Q: What does PET-MAD-S 1.6 (machine-learned potential) give for alpha-Sr3P2O8 [R-3m]?
A: The elastic stiffness coefficient c44 is 45.43 GPa, the Poisson's ratio ν_H in the Hill approximation is 0.289, the polycrystalline P-wave velocity is 5.961 km s⁻¹, the transverse wave speed c_T in a polycrystalline solid is 3.247 km s⁻¹ and the θ_D from the mean sound velocity is 461.4 K.